First-principles data

Formula	Space group	Method	Remark	Energy of mixing from TiW3 and TiTa3 in the Immm structure [meV/atom]
monoclinic TiTa₂W	C2, #5	optB86b-vdW	doubtful: it includes the strain energy of another functional's geometry	-33.85